Computed values

formula, system, theory, distance from the Ca solute to the nearest Mo atom [angstrom], QTAIM charge of the Ca solute [e], Voronoi atomic volume of segregated Ca [Å³]
Ca-doped Σ9 (114)[1-10] symmetric tilt grain boundary in bcc Mo, "most stable site, one solute atom per 0.84 nm²", r²SCAN, 2.87, 1.24, 20.9